α-cristobalite SiO2(101) terminated by 4.9 non-geminal single silanol groups per nm², reaction O-MoCl4* + H2S → O-MoCl3(SH)* + HCl (co-reactant's ligand exchange; following O-H* + MoCl5 → O-MoCl4* + HCl; the grafted Mo is bonded to one O of the surface), lateral cell area of 1.63 nm²; HSE06-D3(BJ)//r²SCAN+rVV10 with a CCSD(T) cluster correction (remark: r2SCAN+rVV10 missed its lab check on barriers); Ea (relative to the adsorbed state): 0.72 eV; transition-state energy relative to the separated reactants: 0.02 eV; reverse barrier height with respect to the products in their adsorbed state: 0.50 eV; ΔE‡_overall, largest rise from any state to a subsequent one, desorption step included: 0.76 eV
Si(100)-(2×1), with one Cl on each dimer atom, etch step (*Ge)2SiCl2 → the surface without it + SiCl2(g) (SiCl2 leaving; once the site has reacted with 1 Cl2; Ge in place of two of the site's Si neighbours), 1.18 nm² cell; RPBE//r²SCAN+rVV10 (remark: r2SCAN+rVV10 missed its lab check on barriers; a lower path may exist; includes the strain of a crowded layer); activation energy barrier: 0.16 eV; energy barrier of the back reaction from the adsorbed products: 0.67 eV; max_(i<j) (Ej − Ei) along the reaction path, including desorption: 0.16 eV